* intermetallic Sc$_{2}$Pd$_{6}$Pt in Fmmm, No. 69: r²SCAN imaginary part of the interband dielectric function at 3 eV 16, imaginary part of the interband dielectric function at 5 eV 7.8
* A15 W$_{3}$Si in Pm$\bar{3}$n, No. 223: r²SCAN imaginary part of the interband dielectric function at 3 eV 24, imaginary part of the interband dielectric function at 5 eV 15
* intermetallic SrPdAl$_{6}$ in P4/mmm, No. 123: r²SCAN imaginary part of the interband dielectric function at 0.5 eV 38, imaginary part of the interband dielectric function at 0.75 eV 30, imaginary part of the interband dielectric function at 1 eV 32, imaginary part of the interband dielectric function at 1.25 eV 27, imaginary part of the interband dielectric function at 1.5 eV 20, imaginary part of the interband dielectric function at 2 eV 20
* yttrium copper antimonide (Y$_{5}$Cu$_{2}$Sb) in I4/mcm, No. 140: r²SCAN imaginary part of the interband dielectric function at 0.5 eV 60, imaginary part of the interband dielectric function at 0.75 eV 46, imaginary part of the interband dielectric function at 1 eV 38, imaginary part of the interband dielectric function at 1.25 eV 27, imaginary part of the interband dielectric function at 1.5 eV 21, imaginary part of the interband dielectric function at 2 eV 12
* intermetallic TaPdGa in I4mm, No. 107: r²SCAN imaginary part of the interband dielectric function at 3 eV 17, imaginary part of the interband dielectric function at 5 eV 13
* intermetallic BaCu$_{2}$Sn$_{2}$ in I4/mmm, No. 139: r²SCAN imaginary part of the interband dielectric function at 0.5 eV 20, imaginary part of the interband dielectric function at 0.75 eV 15, imaginary part of the interband dielectric function at 1 eV 11, imaginary part of the interband dielectric function at 1.25 eV 9.1, imaginary part of the interband dielectric function at 1.5 eV 10, imaginary part of the interband dielectric function at 2 eV 15
* yttrium nickel platinum silicide (Y$_{2}$NiPtSi$_{4}$) in Amm2, No. 38: r²SCAN imaginary part of the interband dielectric function at 3 eV 14, imaginary part of the interband dielectric function at 5 eV 8.5
* intermetallic Mg$_{3}$Hg in P6$_{3}$/mmc, No. 194: r²SCAN imaginary part of the interband dielectric function at 3 eV 11, imaginary part of the interband dielectric function at 5 eV 1.7
* Heusler Rh$_{2}$MnSi: r²SCAN imaginary part of the interband dielectric function at 3 eV 13, imaginary part of the interband dielectric function at 5 eV 10
* Sc5RuGa2 in Pbam: r²SCAN imaginary part of the interband dielectric function at 3 eV 15, imaginary part of the interband dielectric function at 5 eV 8.6
* barium tin arsenide (BaSnAs) in P4/nmm, No. 129: r2SCAN+rVV10 imaginary part of the interband dielectric function at 0.5 eV 1.5, imaginary part of the interband dielectric function at 0.75 eV 2.1, imaginary part of the interband dielectric function at 1 eV 2.3, imaginary part of the interband dielectric function at 1.25 eV 7.5, imaginary part of the interband dielectric function at 1.5 eV 10, imaginary part of the interband dielectric function at 2 eV 9.3
* intermetallic Rh$_{4}$In$_{3}$Ga in P4/mmm, No. 123: r²SCAN imaginary part of the interband dielectric function at 3 eV 11, imaginary part of the interband dielectric function at 5 eV 6.8
* intermetallic Ca$_{3}$Cu$_{2}$Sn$_{3}$ in C2/m, No. 12: r²SCAN imaginary part of the interband dielectric function at 3 eV 9.3, imaginary part of the interband dielectric function at 5 eV 5.6
* intermetallic Zn$_{6}$Ga$_{5}$Al in C2/m, No. 12: r²SCAN imaginary part of the interband dielectric function at 0.5 eV 72, imaginary part of the interband dielectric function at 0.75 eV 36, imaginary part of the interband dielectric function at 1 eV 29, imaginary part of the interband dielectric function at 1.25 eV 29, imaginary part of the interband dielectric function at 1.5 eV 30, imaginary part of the interband dielectric function at 2 eV 34
* intermetallic Nb$_{3}$Mo$_{4}$Cr in P4/mmm, No. 123: r²SCAN imaginary part of the interband dielectric function at 0.5 eV 65, imaginary part of the interband dielectric function at 0.75 eV 40, imaginary part of the interband dielectric function at 1 eV 37, imaginary part of the interband dielectric function at 1.25 eV 37, imaginary part of the interband dielectric function at 1.5 eV 37, imaginary part of the interband dielectric function at 2 eV 29
* intermetallic CaMg$_{2}$In$_{2}$ in I4/mmm, No. 139: r²SCAN imaginary part of the interband dielectric function at 0.5 eV 20, imaginary part of the interband dielectric function at 0.75 eV 15, imaginary part of the interband dielectric function at 1 eV 12, imaginary part of the interband dielectric function at 1.25 eV 24, imaginary part of the interband dielectric function at 1.5 eV 32, imaginary part of the interband dielectric function at 2 eV 15
* intermetallic La$_{2}$NiPt in P2$_{1}$/m, No. 11: r²SCAN imaginary part of the interband dielectric function at 0.5 eV 39, imaginary part of the interband dielectric function at 0.75 eV 21, imaginary part of the interband dielectric function at 1 eV 15, imaginary part of the interband dielectric function at 1.25 eV 16, imaginary part of the interband dielectric function at 1.5 eV 22, imaginary part of the interband dielectric function at 2 eV 19
* gold tin arsenide (AuSn$_{2}$As) in R$\bar{3}$m, No. 166: r²SCAN imaginary part of the interband dielectric function at 0.5 eV 82, imaginary part of the interband dielectric function at 0.75 eV 92, imaginary part of the interband dielectric function at 1 eV 74, imaginary part of the interband dielectric function at 1.25 eV 57, imaginary part of the interband dielectric function at 1.5 eV 37, imaginary part of the interband dielectric function at 2 eV 27
* intermetallic ScPtGa$_{4}$ in Cmcm, No. 63: r²SCAN imaginary part of the interband dielectric function at 3 eV 19, imaginary part of the interband dielectric function at 5 eV 7.5
* intermetallic LaRuIn$_{2}$ in Cmcm, No. 63: r²SCAN imaginary part of the interband dielectric function at 3 eV 15, imaginary part of the interband dielectric function at 5 eV 9.4
* murchisite (Cr$_{5}$S$_{6}$) in P$\bar{3}$1c, No. 163: r²SCAN imaginary part of the interband dielectric function at 3 eV 6.0, imaginary part of the interband dielectric function at 5 eV 7.3
* scandium tin nitride (Sc$_{4}$SnN$_{3}$) in P6$_{3}$/mmc, No. 194: r²SCAN imaginary part of the interband dielectric function at 0.5 eV 34, imaginary part of the interband dielectric function at 0.75 eV 27, imaginary part of the interband dielectric function at 1 eV 26, imaginary part of the interband dielectric function at 1.25 eV 28, imaginary part of the interband dielectric function at 1.5 eV 21, imaginary part of the interband dielectric function at 2 eV 7.3
* Sc5Si6 in Cmmm: r²SCAN imaginary part of the interband dielectric function at 3 eV 14, imaginary part of the interband dielectric function at 5 eV 11
* intermetallic Sr$_{2}$Ir$_{3}$ in Cmce, No. 64: r²SCAN imaginary part of the interband dielectric function at 0.5 eV 50, imaginary part of the interband dielectric function at 0.75 eV 36, imaginary part of the interband dielectric function at 1 eV 18, imaginary part of the interband dielectric function at 1.25 eV 18, imaginary part of the interband dielectric function at 1.5 eV 23, imaginary part of the interband dielectric function at 2 eV 18
* Pu$_{2}$ClF$_{4}$ in R$\bar{3}$m, No. 166: r2SCAN+U imaginary part of the interband dielectric function at 0.5 eV 0.00, imaginary part of the interband dielectric function at 0.75 eV 0.03, imaginary part of the interband dielectric function at 1 eV 0.23, imaginary part of the interband dielectric function at 1.25 eV 0.11, imaginary part of the interband dielectric function at 1.5 eV 0.07, imaginary part of the interband dielectric function at 2 eV 0.20
* intermetallic ScMg$_{8}$Au$_{6}$ in R$\bar{3}$, No. 148: r²SCAN imaginary part of the interband dielectric function at 0.5 eV 71, imaginary part of the interband dielectric function at 0.75 eV 37, imaginary part of the interband dielectric function at 1 eV 27, imaginary part of the interband dielectric function at 1.25 eV 29, imaginary part of the interband dielectric function at 1.5 eV 24, imaginary part of the interband dielectric function at 2 eV 21
* Sc2ZrRu in Immm: r²SCAN imaginary part of the interband dielectric function at 0.5 eV 32, imaginary part of the interband dielectric function at 0.75 eV 24, imaginary part of the interband dielectric function at 1 eV 29, imaginary part of the interband dielectric function at 1.25 eV 25, imaginary part of the interband dielectric function at 1.5 eV 24, imaginary part of the interband dielectric function at 2 eV 22
* intermetallic LaAuAl$_{3}$ in I4mm, No. 107: r²SCAN imaginary part of the interband dielectric function at 0.5 eV 13, imaginary part of the interband dielectric function at 0.75 eV 48, imaginary part of the interband dielectric function at 1 eV 39, imaginary part of the interband dielectric function at 1.25 eV 34, imaginary part of the interband dielectric function at 1.5 eV 29, imaginary part of the interband dielectric function at 2 eV 24
* Dy$_{2}$B$_{4}$C in Immm, No. 71: r²SCAN imaginary part of the interband dielectric function at 3 eV 8.6, imaginary part of the interband dielectric function at 5 eV 6.4
* intermetallic SrCa$_{2}$Pd$_{7}$Pt$_{2}$ in R$\bar{3}$m, No. 166: r²SCAN imaginary part of the interband dielectric function at 0.5 eV 50, imaginary part of the interband dielectric function at 0.75 eV 47, imaginary part of the interband dielectric function at 1 eV 48, imaginary part of the interband dielectric function at 1.25 eV 36, imaginary part of the interband dielectric function at 1.5 eV 24, imaginary part of the interband dielectric function at 2 eV 20
* intermetallic Fe$_{2}$Al in I4/mmm, No. 139: r²SCAN imaginary part of the interband dielectric function at 3 eV 11, imaginary part of the interband dielectric function at 5 eV 6.0
* intermetallic Ca$_{2}$Pd$_{4}$Ga$_{3}$Sn in P$\bar{4}$m2, No. 115: r²SCAN imaginary part of the interband dielectric function at 0.5 eV 69, imaginary part of the interband dielectric function at 0.75 eV 56, imaginary part of the interband dielectric function at 1 eV 39, imaginary part of the interband dielectric function at 1.25 eV 31, imaginary part of the interband dielectric function at 1.5 eV 22, imaginary part of the interband dielectric function at 2 eV 10